Calculated properties

- InGaZnO$_{4}$ (amorphous), Zn atom (neighbours O at 1.85, 1.90 and 2.00 Å; nearest metal Zn at 3.00 Å; 2.04 Å from the defect) at an O vacancy (charge +2; the missing O was bonded to 1 Ga and 2 Zn; nearest metals Zn at 2.0 Å, Zn at 2.0 Å, Ga at 2.6 Å, Ga at 2.9 Å and In at 3.7 Å): r2SCAN ΔSCF (remark: not checked against measurements; a learned potential made the glass; includes a lasting rearrangement of the glass; without the cell's charged background, about 0.2 eV higher per unit of positive charge) Zn 2p binding energy relative to the average for zinc in the defect-free film 0.92 eV